DFT results

B-diniobium pentoxide (C2/c, #15), Ni at the Nb position (NiNb) by DD-RSH-CAM (remark: this charge state isn't settled) → closest nickel–oxygen distance, charge state -2 1.95 Å, off-center distance of the Ni dopant, charge state -2 0.17 Å, closest nickel–oxygen distance, charge state -3 1.98 Å, off-center distance of the Ni dopant, charge state -3 0.16 Å, closest nickel–oxygen distance, charge state -5 1.99 Å, off-center distance of the Ni dopant, charge state -5 0.18 Å
cubic yttrium sesquioxide, interstitial Ni atom (Ni_i) by DD-RSH-CAM → closest nickel–oxygen distance, charge state +4 2.00 Å, closest nickel–oxygen distance, charge state +3 1.81 Å, closest nickel–oxygen distance, charge state +2 2.14 Å, closest nickel–oxygen distance, charge state +1 1.91 Å, closest nickel–oxygen distance, charge state 0 1.81 Å, closest nickel–oxygen distance, charge state -1 1.85 Å